{"formula": "clean (110) surface of tungsten", "case": "full inhibitor layer of butyltrihydroxysilane (bound by Si(nBu)(OH)3 → SiC4H11O3* + ½ H2), 1.48 nm² surface unit cell, packing density 5.4 molecules/nm²", "xc": "r2SCAN+rVV10", "remark": "its electronic state is in doubt; some protons have moved", "mean surface-adsorbate O-W bond length [Å]": 2.23, "Bader charge of the largest adsorbed moiety of a molecule, averaged over the molecules [e]": -0.69, "change in the surface-normal dipole moment per cell compared with the uninhibited surface, positive if its positive end is on the vacuum side [e Å]": 1.97}